{"formula": "MgZnO2", "sg": "R-3m", "case": "(10-10) surface plane, 4.3 Å thin film", "xc": "PBEsol+D3", "remark": "doubtful: it includes the strain energy of another functional's geometry", "surface energy γ [J/m²]": 2.7}
{"formula": "WMoN2", "sg": "Pnnm", "case": "(100) surface plane, 9.9 Å thin film", "xc": "GGA-PBE", "surface energy γ [J/m²]": 1.9}
{"formula": "B19 MoIr", "case": "(110) surface plane, 5.9 Å thin film", "xc": "PET-OMat-S (machine-learned potential)", "surface energy γ [J/m²]": 3.0}
{"formula": "CoRhAl2", "sg": "P4/mmm", "case": "(110) surface, 10.4 Å film", "xc": "GGA-PBE", "surface energy γ [J/m²]": 2.0}
{"formula": "hexagonal nickel(II) telluride", "case": "(11-20) surface plane, 7.9 Å thin film", "xc": "LDA", "surface energy γ [J/m²]": 0.7}
{"formula": "CsLaNF", "sg": "R3m", "case": "(11-20) surface plane, 3.9 Å thin film", "xc": "GGA-PBE", "surface energy γ [J/m²]": 0.4}
{"formula": "InGaAlAs3", "sg": "Imm2", "case": "(010) surface, 10.3 Å film", "xc": "GGA-PBEsol", "surface energy γ [J/m²]": 0.7}
{"formula": "Na2FeCdAs2", "sg": "P-4m2", "case": "(001) surface, 21.6 Å film", "xc": "SevenNet-0 (machine-learned potential)", "surface energy γ [J/m²]": 0.2}
{"formula": "ScNbInC", "sg": "P63mc", "case": "(10-10) surface plane, 14.1 Å thin film", "xc": "GGA-PBE", "surface energy γ [J/m²]": 2.1}
{"formula": "cubic indium(III) phosphide", "sg": "F-43m", "case": "(110) surface plane, 8.3 Å thin film", "xc": "GGA-PBE", "remark": "doubtful: it includes the strain energy of another functional's geometry", "surface energy γ [J/m²]": 0.6, "measured": "surface energy 0.86 J/m² ((110) face, fracture surface energy)"}
{"formula": "TiNbSi4", "sg": "F222", "case": "(110) surface plane, 4.1 Å thin film", "xc": "LDA", "remark": "doubtful: it includes the strain energy of another functional's geometry", "surface energy γ [J/m²]": 2.2}
{"formula": "GeSiN2O", "sg": "P21", "case": "(100) surface plane, 9.6 Å thin film", "xc": "GGA-PBEsol", "surface energy γ [J/m²]": 1.7}
{"formula": "Sc3CoC4", "sg": "Immm", "case": "(100) surface plane, 8.5 Å thin film", "xc": "r²SCAN", "surface energy γ [J/m²]": 2.4}
{"formula": "half-Heusler NbRuSb", "case": "(110) surface plane, 10.9 Å thin film", "xc": "revPBE", "remark": "doubtful: it includes the strain energy of another functional's geometry", "surface energy γ [J/m²]": 1.7}
{"formula": "Pd2GeSi", "sg": "Pmn21", "case": "(100) surface plane, 7.0 Å thin film", "xc": "PET-OMAD-S (machine-learned potential)", "surface energy γ [J/m²]": 1.4}
{"formula": "FePtPd2Ni2", "sg": "C2", "case": "(100) surface plane, 6.5 Å thin film", "xc": "EAM (force field)", "surface energy γ [J/m²]": 1.8}
{"formula": "Al3NPAs", "sg": "P3m1", "case": "(11-20) surface plane, 7.3 Å thin film", "xc": "GGA-PBEsol", "surface energy γ [J/m²]": 0.4}
{"formula": "MgCdSSe", "sg": "P3m1", "case": "(11-20) surface plane, 8.3 Å thin film", "xc": "RPBE+D3", "remark": "doubtful: it includes the strain energy of another functional's geometry", "surface energy γ [J/m²]": 0.5}
{"formula": "hafnium ditelluride", "sg": "Fd-3m", "case": "(001) surface plane, 11.3 Å thin film", "xc": "r²SCAN", "surface energy γ [J/m²]": 0.4}
{"formula": "Si3C", "sg": "R3m", "case": "(11-20) surface plane, 13.2 Å thin film", "xc": "Tersoff (force field)", "surface energy γ [J/m²]": 0.8}
{"formula": "w-aluminum nitride", "case": "(10-10) surface plane, 10.8 Å thin film", "xc": "PBE+rVV10L", "remark": "doubtful: it includes the strain energy of another functional's geometry", "surface energy γ [J/m²]": 2.3}
{"formula": "InAlPSb", "sg": "P3m1", "case": "(11-20) surface plane, 4.3 Å thin film", "xc": "PET-OMAD-S (machine-learned potential)", "surface energy γ [J/m²]": 0.5}
{"formula": "TaNi3", "sg": "Pmmn", "case": "(100) surface plane, 8.5 Å thin film", "xc": "GGA-PBE", "surface energy γ [J/m²]": 2.2}
{"formula": "Ta3Ti", "sg": "Fm-3m", "case": "(110) surface plane, 9.3 Å thin film", "xc": "EAM (force field)", "surface energy γ [J/m²]": 1.8}